Q: What does r2SCAN+rVV10 give for an unsupported (100) nanosheet comprising 8 cationic layers of t-ZrO2 (P42/nmc) (planes indexed in a 3.6 × 3.6 × 5.2 Å lattice, strained by -3% along both in-plane axes, bare surfaces) (remark: not checked against measurements)?
A: The σ11 for bulk material strained to match the film (axis 1 along the 5.05 Å in-plane cell edge, tension positive) is -11.88 GPa, the in-plane normal stress of the equally strained bulk transverse to the 5.05 Å lattice vector (positive in tension) is -9.27 GPa and the magnitude of the in-plane shear component of the bulk stress tensor at the same strain (x along the 5.05 Å cell vector) is 0.05 GPa.